First-principles data

Calculations on the gas-phase reaction BCl2(OEt) → BCl(OEt) + Cl with ωB97M-V//PBE0-D3(BJ) (remark: not checked against measurements) yield a BDE_298 of 510.9 kJ mol⁻¹, a ΔGr at 298 K and 1 bar of 467 kJ mol⁻¹, a ΔGr at 500 K and 1 bar of 437 kJ mol⁻¹ and a ΔGr at 700 K and 1 bar of 408 kJ mol⁻¹. Calculations on the gas-phase reaction Sr(OEt)2 → Sr(OEt) + OEt with PBE0-D3(BJ) (remark: not checked against measurements) yield a BDE_298 of 353.9 kJ mol⁻¹ and a ΔS(298 K, 1 bar) for the reaction of 152 J/(mol K). Calculations on the gas-phase reaction HfCl3I → HfCl2I + Cl with CCSD(T)//PBE0-D3(BJ) (remark: not checked against measurements) yield a BDE_298 of 501.2 kJ mol⁻¹. With ωB97M(2)//PBE0-D3(BJ), we obtain for the gas-phase reaction HfCl4(AsH3) → HfCl4 + AsH3 (remark: not checked against measurements) a BDE_298 of 31.5 kJ mol⁻¹. With CCSD(T)//PBE0-D3(BJ), we obtain for the gas-phase reaction Zr(NMe2)4(NCMe) → Zr(NMe2)4 + MeCN (NCMe: acetonitrile) (remark: not checked against measurements) a BDE_298 of 29.0 kJ mol⁻¹. With PBE0-D3(BJ), we obtain for the gas-phase reaction TaCl3(OiPr)2 → TaCl2(OiPr)2 + Cl a BDE_298 of 405.7 kJ mol⁻¹ and a ΔS(298 K, 1 bar) for the reaction of 150 J/(mol K). Calculations on the gas-phase reaction BH2(CF3) → BH2 + CF3 with ωB97M(2)//PBE0-D3(BJ) (remark: not checked against measurements) yield a BDE_298 of 434.4 kJ mol⁻¹. With PBE0-D3(BJ), we obtain for the gas-phase reaction ZnEt → Zn + Et a BDE_298 of 50.7 kJ mol⁻¹ and a ΔS(298 K, 1 bar) for the reaction of 117 J/(mol K).